Simulation summary

crystal; case; functional; r(Ga-F) at the TS, bond formed [Å]; r(O-H) at the TS, bond formed [Å]; r(As-H) at the TS, bond formed [Å]; r(F-H) at the TS, bond broken [Å]; r(O-H) at the TS, bond broken [Å]; lower bound on the imaginary frequency of the transition state [cm^-1]
GaAs(100)-(2×2) terminated by As dimers each carrying one H; etch step *Ga + *AsH + HF(g) + H2O(g) → *Ga-F + *AsH-H + H2O(g) (HF splitting its H-F bond over Ga and AsH, with H2O as the proton's relay), cell area 1.28 nm²; r2SCAN+rVV10; 1.90; 1.02; 1.83; 1.48; 1.20; 543